Computed values

crystal, space group, system, method, remark, result
Hf2TiZr3N4, Cm, -, PET-OMat-S (machine-learned potential), -, atomic volume 13.9 Å3/atom
Cd3SSe2, Cm, "S-site P (site 1 of 2), 1-in-6 replacement", BLYP, -, calculated maximum gap around the Fermi energy 0.644 eV; calculated energy separation between the highest filled and lowest empty states 0.000 eV
MnBiSe2I, C2/m, -, DFT (LDA), -, total magnetic moment per atom 1.00 μB/atom
RuBr3, P63/mcm, "Br-site I, 1-in-18 replacement", r2SCAN+rVV10, doubtful, DOS within ~0.4 eV of EF 0.571 states/eV per atom
CdZn2SeTe2, P3m1, "(11-20) surface, thickness t = 8.5 Å", PBE+D3, doubtful: it includes the strain energy of another functional's geometry, surface energy γ 0.32 J m⁻²
Ba2OS, P3m1, "(11-20) surface, thickness t = 9.2 Å", DFT-PBE, -, conduction band minimum below the vacuum level 1.74 eV
Ga6Te3Se2S, -, isolated sheet, PBE+D4, doubtful: it includes the strain energy of another functional's geometry, enthalpy of formation -0.34 eV atom⁻¹
GaAl5Sb6, Pmm2, -, LAK, doubtful: it includes the strain energy of another functional's geometry, enthalpy of formation -0.24 eV atom⁻¹
Fe2Co3PtNi2, R3m, -, EAM (force field), -, atomic volume 11.6 Å3/atom
CdZn4S3Se2, Cm, "As substituting for Se (site 2 of 2), 1 in 6", DFT (LDA), -, a-axis length 6.696 Å; length of lattice vector b 3.866 Å; cell parameter along the c axis 16.25 Å; avg. dopant–NN distance (4 neighbors) 2.361 Å; atomic volume change ΔΩ/Ω0 -0.280 %
Ta2O5, Cmmm, "(010) surface, thickness t = 19.5 Å", DFT-PBEsol, -, ionization potential 5.64 eV
HfO2, -, "film, in (010) orientation,, thickness: approx. 8 Å", DFT (r2SCAN), -, conduction band minimum below the vacuum level 1.51 eV
KGdO2, R-3m, "(11-20) surface, 3.5 Å film", DFT-PBEsol, -, calculated bandgap energy 1.96 eV
InAlO3, Cc, -, MACE-MPA-0 (machine-learned potential), -, Hill shear modulus 38.46 GPa; VRH Young's modulus 99.92 GPa; VRH Poisson's ratio 0.299; polycrystalline longitudinal sound velocity 5.747 km s⁻¹; transverse wave speed cT in a polycrystalline solid 3.078 km s⁻¹; Debye characteristic temperature from elastic data 410.3 K
Cu2InAlS4, I-4, "Cu-site Zn (site 1 of 2), 1-in-8 replacement", DFT-PBE, -, substitution energy E_sub 0.42 eV
PbSnSTe, R3m, "(11-20) surface, thickness t = 6.6 Å", DFT-PBE, -, calculated smallest valence-to-conduction band gap at the same k-point 0.720 eV
CdZnGeO4, Pmma, -, MACE-MPA-0+D3(BJ) (machine-learned potential), -, Hill shear modulus 54.82 GPa; VRH Young's modulus 146.3 GPa; VRH Poisson's ratio 0.335; polycrystalline longitudinal sound velocity 5.955 km s⁻¹; transverse wave speed cT in a polycrystalline solid 2.968 km s⁻¹; Debye characteristic temperature from elastic data 433.2 K
Cs2SiSe3, C2/m, -, DFT (r2SCAN), doubtful: it includes the strain energy of another functional's geometry, enthalpy of formation -1.18 eV atom⁻¹
IrCo, C2/m, "(001) surface, thickness t = 17.3 Å", RPBE, -, WF 4.42 eV
LaYP2O8, I-4m2, "neutral missing P atom (site 1 of 2), 36-atom supercell, referenced to the pure elements", DFT-PBEsol, -, formation energy 12.26 eV
Ga4TeSe3, P2/m, "sheet, 1 layer", HSE06@PBE, -, calculated smallest valence-to-conduction band gap at the same k-point 2.407 eV
δ-GaSe, -, "isolated sheet, 3 monolayers", DFT (LDA), -, hole effective mass mh* harmonically averaged over directions 1.755 m_e
LiPdAl2, Fm-3m, "Li-site Ag, 1-in-8 replacement", BLYP, -, DOS within ~0.4 eV of EF 0.225 states/eV per atom
Al4P3As, P-4m2, "Ge substituting for Al (next to 2 As and 2 P), under +1.5% of biaxial strain in the (001) plane, 25% Ge", DFT-PBE, -, a-axis length 3.993 Å; cell parameter along the c axis 11.01 Å; avg. dopant–NN distance (4 neighbors) 2.456 Å; atomic volume change ΔΩ/Ω0 0.413 %